DFT results

Q: What does B3LYP-D4/C-PCM with no outer waters give for aqueous [Al(C6H6NO6)(H2O)2] (octahedral, singlet, ligand bound by 1 amine N and 3 carboxyl O; ligand, in any protonation state: nitrilotriacetate)?
A: The bond distance d(O–H) for the H with the most positive atomic charge is 0.973 Å, the zero-point vibrational energy (ZPVE) is 486.2 kJ mol⁻¹ and the CN of Al is 6.